Computed values

a-HfO2 (6.7 OH/nm²), reaction O-[C3H7Cl2Si]* + HfCl4 → O-HfCl3* + [C3H7Cl2Si]Cl* at a full inhibitor layer of trichloro(propyl)silane (bound by Si(nPr)Cl3 + H* → SiC3H7Cl2* + HCl; 2.5 per nm²), less one molecule per cell,, 1.19 nm² supercell
functional: r²SCAN+rVV10
remark: an unconfirmed saddle; one patch of a glass that a learned potential made
Bader atomic charge of the O atom taking part in the reaction, at the transition state: -1.29 e
Bader atomic charge of the Si atom taking part in the reaction, at the transition state: 2.96 e
Bader atomic charge of the Hf atom taking part in the reaction, at the transition state: 2.48 e
Bader atomic charge of the Cl atom taking part in the reaction, at the transition state: -0.77 e

bare Ru(0001) surface, (1,3-cyclohexadiene)(methylcyclopentadienyl)iridium adsorbed, 1.01 nm² supercell
functional: transition-state theory on rev-vdW-DF2//r²SCAN+rVV10
remark: this method missed its lab check on desorption; crowded by its periodic images; the adsorbed molecule has a nearly broken bond
Arrhenius activation energy for molecular desorption (250 °C): 3.28 eV
log10(k_des/s⁻¹) for molecular desorption at 150 °C: -19.5
log10(k_des/s⁻¹) for molecular desorption at 250 °C: -12.0
log10(k_des/s⁻¹) for molecular desorption at 350 °C: -6.9
log10(k_des/s⁻¹) for molecular desorption at 450 °C: -3.3

bare Cu(111), reaction Ru(chd)(CO)3 → Ru(CO)3* + chd* (Ru(chd)(CO)3 = tricarbonyl(1,3-cyclohexadiene)ruthenium) at a full inhibitor layer of aniline (bound by aniline → C6H6N* + ½ H2; 5.4 per nm²), 1.48 nm² cell
functional: rev-vdW-DF2//r²SCAN+rVV10
remark: not checked against measurements; a surface atom is drawn up, over an unknown barrier; from a constrained structure, not a true saddle
apparent activation energy relative to the separated reactants: 2.86 eV
ETS − EIS, with the adsorbed state as initial state (IS): 3.26 eV
change in transition-state energy due to the inhibitor (inhibited − uninhibited, most favorable site on each): 3.38 eV

clean CoSi2(111) terminated by a Si-Co-Si trilayer, reaction aniline → NHPh* + H* (by N-H scission), 1.10 nm² supercell
functional: r²SCAN+rVV10
dTS(N–H) of the bond cleaved in the reaction: 1.44 Å
lower limit of the transition-state imaginary frequency: 1228 cm-1

a-SiO2 (4.1 OH/nm²), reaction Ru(PhEt)(Et-chd) → Ru(PhEt)* + Et-chd (Ru(PhEt)(Et-chd) = (1-ethyl-1,4-cyclohexadiene)(ethylbenzene)ruthenium) at a full inhibitor layer of (dimethylamino)trimethylsilane (bound by SiMe3(NMe2) + H* → SiC3H9* + C2H7N; 2.8 per nm²), less one molecule per cell,, A = 1.45 nm², P = 10 Pa
functional: transition-state theory on optB88-vdW//r²SCAN+rVV10
remark: not checked against measurements; from a constrained structure, not a true saddle; one patch of a glass that a learned potential made; the constraint may raise the top; the slab has a lower form; the true top may be higher; with estimated vibrations
decadic logarithm of the rate coefficient in s⁻¹ for reaction out of the adsorbed state at 250 °C: -12.4

pristine TiN(100), MoCl5 adsorbed on a full inhibitor layer of octylphosphonic acid (bound by OctPO3H2 → PC8H18O3* + ½ H2; 5.0 per nm²), 1.78 nm² supercell
functional: transition-state theory on optB88-vdW//r²SCAN+rVV10
remark: not checked against measurements; the adsorbed precursor is ionized, so this holds only at about one per cell; with estimated vibrations
Arrhenius activation energy for molecular desorption (400 °C): 0.98 eV
log10(k_des/s⁻¹) for molecular desorption at 250 °C: 7.4
log10(k_des/s⁻¹) for molecular desorption at 400 °C: 9.5
log10(k_des/s⁻¹) for molecular desorption at 550 °C: 10.8

bare Mo(110) surface, reaction ZnEt2 → C4H9Zn* + H* (by C-H scission; ZnEt2 = diethylzinc) at a full inhibitor layer of butanethiol (bound by BuSH → C4H9S* + ½ H2; 5.9 per nm²), 1.54 nm² supercell
functional: rev-vdW-DF2//r²SCAN+rVV10
remark: not checked against measurements; the inhibitors move aside, over an unknown barrier; the top may be a constrained point on the way into the layer
apparent activation energy relative to the separated reactants: 1.97 eV
change in transition-state energy due to the inhibitor (inhibited − uninhibited, most favorable site on each): 3.38 eV

amorphous Ta2O5 with 4.7 OH per nm², carrying the product of O-H* + Ru(dmpd)2 → O-Ru(dmpd)* + Hdmpd, reaction Ru(dmpd)* + H2 → RuH(dmpd)* + H* (with that H on an atom that held the fragment), 1.27 nm² cell, gas at 10 Pa
functional: transition-state theory on rev-vdW-DF2//r²SCAN+rVV10
remark: not checked against measurements; a lower path may exist; an unconfirmed saddle; one patch of a glass that a learned potential made; the adsorbed and transition states count from slightly different forms of the surface; the precursor's own reaction is doubtful; the slab has a lower form; with estimated vibrations
decadic logarithm of the rate coefficient in s⁻¹ for reaction out of the adsorbed state at 250 °C: 2.0

bare NiSi(010) slab cut from the Pnma cell with b as its shortest edge, reaction Ru(EtCp)2 → C14H17Ru* + H* (by C-H scission; Ru(EtCp)2 = bis(ethylcyclopentadienyl)ruthenium) at a full inhibitor layer of butanethiol (bound by BuSH → C4H9S* + H*; 4.4 per nm²), 1.13 nm² supercell
functional: optB88-vdW//r²SCAN+rVV10
remark: not checked against measurements; a surface atom is drawn up, over an unknown barrier; from a constrained structure, not a true saddle; the slab has a lower form
apparent activation energy relative to the separated reactants: 2.99 eV
ETS − EIS, with the adsorbed state as initial state (IS): 4.05 eV
change in transition-state energy due to the inhibitor (inhibited − uninhibited, most favorable site on each): 3.96 eV

NH2/H-terminated Si(100)-(2×1) (one of each per dimer, all NH2 on the same side of the dimer row), methoxo(methyl)bis(methylcyclopentadienyl)hafnium adsorbed, 1.18 nm² supercell
functional: transition-state theory on optB88-vdW//r²SCAN+rVV10
remark: not checked against measurements; crowded by its periodic images
Arrhenius activation energy for molecular desorption (250 °C): 0.91 eV
log10(k_des/s⁻¹) for molecular desorption at 150 °C: 8.6
log10(k_des/s⁻¹) for molecular desorption at 250 °C: 10.7
log10(k_des/s⁻¹) for molecular desorption at 350 °C: 12.1
log10(k_des/s⁻¹) for molecular desorption at 450 °C: 13.1

bare W(110), reaction [C4H9S]* + Ru(tmm)(CO)3 → [C4H9S]Ru(tmm)(CO)2* + CO (Ru(tmm)(CO)3 = tricarbonyl(trimethylenemethane)ruthenium) at a full inhibitor layer of butanethiol (bound by BuSH → C4H9S* + ½ H2; 6.1 per nm²), 1.48 nm² cell, gas at 10 Pa
functional: transition-state theory on optB88-vdW//r²SCAN+rVV10
remark: not checked against measurements; from a constrained structure, not a true saddle; with estimated vibrations
decadic logarithm of the rate coefficient in s⁻¹ for reaction out of the adsorbed state at 250 °C: -70.6

hydroxylated wurtzite ZnO(0001) (5.6 bridging OH/nm²), reaction Ru(EtCp)2 → Ru(EtCp)* + EtCp* (Ru(EtCp)2 = bis(ethylcyclopentadienyl)ruthenium) at a full inhibitor layer of aniline (bound by aniline + OH* → C6H6N* + H2O; 4.9 per nm²), less one molecule per cell,, A = 1.44 nm², P = 10 Pa
functional: transition-state theory on rev-vdW-DF2//r²SCAN+rVV10
remark: not checked against measurements; a structure isn't fully relaxed; a surface atom is drawn up, over an unknown barrier; from a constrained structure, not a true saddle; the polar slab has an unscreened field; with estimated vibrations
decadic logarithm of the rate coefficient in s⁻¹ for reaction out of the adsorbed state at 250 °C: -70.3